Q: What does r²SCAN give for τ-Al3B6Ni20?
A: The shear modulus is 100 GPa and the Young's modulus is 263 GPa.

Q: What does r²SCAN give for B6Nb2Tm [P6/mmm, hexagonal]?
A: The shear modulus is 217 GPa and the Young's modulus is 506 GPa.

Q: What does r²SCAN give for AsBe2Ta5 [I4/mcm, tetragonal]?
A: The shear modulus is 132 GPa and the Young's modulus is 328 GPa.

Q: What does r²SCAN give for Ca12O32V7W [P1, triclinic]?
A: The shear modulus is 35 GPa and the Young's modulus is 92 GPa.

Task: estimate the r2SCAN+rVV10 result for AlBaGaS4 [Fddd, orthorhombic].
Answer: shear modulus 21 GPa and Young's modulus 55 GPa

Q: What does r²SCAN give for Sb2SiZn [I-42d, tetragonal]?
A: The shear modulus is 35 GPa and the Young's modulus is 87 GPa.

Q: What does r²SCAN give for B6NbZr2 [P6/mmm, hexagonal]?
A: The shear modulus is 228 GPa and the Young's modulus is 529 GPa.

Q: What does r²SCAN give for AgSnY [P-62m, hexagonal]?
A: The shear modulus is 44 GPa and the Young's modulus is 110 GPa.

Task: estimate the r²SCAN result for Ga2MnTi [P4/mmm, tetragonal].
Answer: shear modulus 73 GPa and Young's modulus 178 GPa

Task: estimate the r²SCAN result for MnNiSi2 [P21, monoclinic].
Answer: shear modulus 110 GPa and Young's modulus 276 GPa

Task: estimate the r2SCAN+rVV10 result for BiInSe3 [Pnma].
Answer: shear modulus 15 GPa and Young's modulus 41 GPa

Task: estimate the r2SCAN+rVV10 result for Bi2Se4Tl [R-3m, rhombohedral].
Answer: shear modulus 10 GPa and Young's modulus 29 GPa